Si-site Rh (Rh_Si) in beta-Si3N4 (P63/m, no. 176) (charge -2, spin 3/2, about Cs symmetry, nucleus: N with 3 Si at 1.74 to 1.76 Å, 2.95 Å from the atom with the most spin) was studied in r2SCAN on HSE06 geometries, where its e²Qq/h (¹⁴N) equals -2.22 MHz and its N↑ − N↓ in the atom's Voronoi cell equals 0.046 electrons.

Within r2SCAN on HSE06 geometries, Ga-site Re (Re_Ga) in wurtzite GaN (P63mc, no. 186) (charge +1, spin 1/2, about Cs symmetry, nucleus: N with 1 Re at 1.93 Å and 3 Ga at 1.98 to 2.00 Å, 1.93 Å from the atom with the most spin, mean of 2 alike) (remark: the sign means little, as η is near 1) is found to have an e²Qq/h (¹⁴N) of 0.28 MHz.

Within DD-PBE0 on HSE06 geometries, N on O's site next to N on O's site in hexagonal La2O3 (P-3m1) (charge +2, spin 1, on the O site with 6 La at a mean 2.73 Å and the O site with 4 La at a mean 2.39 Å, about Cs symmetry, nucleus: N with 1 N at 1.26 Å and 3 La at 2.46 to 2.61 Å, part of the defect, 1.26 Å from the atom with the most spin) (remark: the sign means little, as η is near 1) is found to have an e²Qq/h (¹⁴N) of -0.51 MHz.

The N–Ca complex (N_O–Ca_Hf) in monoclinic HfO2 (P21/c, no. 14) (charge +1, spin 1, on the O site with 3 Hf at a mean 2.08 Å, about C1 symmetry, nucleus: N with 1 O at 1.26 Å, 2 Hf at 2.30 to 2.93 Å and 1 Ca at 2.37 Å, part of the defect and with the most spin) was studied in r2SCAN on HSE06 geometries, where its e²Qq/h (¹⁴N) equals 2.35 MHz and its N↑ − N↓ in the atom's Voronoi cell equals 1.300 electrons.